DFT results

crystal & system & theory & remark & energy of the crystal that it was cut from relative to the bulk monoclinic (P21/c) phase [meV per cation] \\
\hline
unsupported 6-cation-layer HfO$_{2}$ (110) slab cleaved from the tetragonal P42/nmc phase & nitrogen incorporated at both surfaces, 1 × (2 N replacing 3 O) per side in each 26 Å² surface cell, axes of the 3.6 × 3.6 × 5.2 Å cell & HSE06 on r²SCAN+rVV10 geometries & not checked against measurements & 154.7 \\
a free-standing (101) film of 12 cation layers cut from polar orthorhombic (Pca21) Hf0.5Zr0.5O2 & polar axis c, Hf and Zr in alternate planes, bare & PBEsol on r²SCAN+rVV10 geometries & not checked against measurements & 55.2 \\
unsupported 8-cation-layer ZrO$_{2}$ (112) slab cleaved from the tetragonal P42/nmc phase & indexed with a = 3.6 Å, b = 3.6 Å, c = 5.2 Å, coverage of 5 H$_{2}$O per 37 Å² on each surface & one-shot HSE06 on r²SCAN+rVV10 orbitals and geometries & not checked against measurements & 96.6 \\